Computed values

Calculations on Sn$_{2}$InAgBa (space group Imm2) with r2SCAN+SOC yield a formation energy per atom of -0.47 eV per atom. Calculations on Pt$_{3}$Ta (space group P4/mmm) with DFT (LDA) yield a formation energy per atom of -0.46 eV per atom. Calculations on TiPdNiAu (space group I-4m2) with DFT (PBEsol) yield a formation energy per atom of -0.50 eV per atom. With DFT (PBEsol), we obtain for AlIn$_{4}$N$_{4}$As (space group Imm2) a formation energy per atom of -0.08 eV per atom.